Computed values

With SevenNet-0 (machine-learned potential), we obtain for Ge5HfSi4 (I-4m2) a min. optical phonon freq. at Γ (imag. as negative) of 24.43 1/cm. Calculations on CdO2Sn (P4mm) with PBE+D3(BJ) (remark: doubtful) yield a unit cell dimension c of 4.345 angstrom. Calculations on HfLa2O6Pb (R-3) with PBE+U yield a K_0 of 89 GPa. With PBE+D3(BJ), we obtain for BaTe6Zr (Amm2) ((001)-plane biaxial strain: -0.75%) a longest Zr bond length in the first coordination shell of 3.170 angstrom and a strain perpendicular to the (001) plane of 0.374 %.